Calculated properties

| compound | symmetry | functional | remark | energy of mixing from TaS2 and TaTe2 in the R3m structure [meV/atom] |
|---|---|---|---|---|
| Ta₄Te₇S | Pm | LDA | doubtful: it includes the strain energy of another functional's geometry | -5.288 |